Simulation summary

We ran HSE06-D3(BJ)//r²SCAN+rVV10 on the reaction MoOCl4 → MoOCl3* + Cl* (opening one of the surface's Si-O bonds) on a-SiO2 surface terminated by 4.1 Si-CH3 nm⁻² (1.45 nm² cell) (remark: r2SCAN+rVV10 missed its lab check on barriers; a higher saddle may lie on the way; may include the release of crowding strain; one patch of a glass that a learned potential made; the slab may have a lower form) and found that its activation energy Ea referenced to the adsorbed state is 1.48 eV and its TS energy relative to separated reactants is 0.66 eV.
When the etch step (*Si)(*SiF)2SiF + H2O(g) + H2O(g) → (*Si)(*SiF)2Si(OH) + HF(g) + H2O(g) (H2O replacing F, with a second H2O as the proton's relay) on F-Si(110) surface with each top Si atom singly terminated (1.25 nm² cell) is calculated with HSE06-D3(BJ)//r²SCAN+rVV10 with a CCSD(T) cluster correction (remark: r2SCAN+rVV10 missed its lab check on barriers; a higher saddle may lie on the way), the forward barrier from the adsorbed state is 0.99 eV, the barrier height relative to the separated reactants is 0.13 eV, the backward activation energy Ea,b (adsorbed products as reference) is 0.19 eV and the ΔE_overall (maximum of later-state minus earlier-state energy, incl. desorption) is 1.05 eV.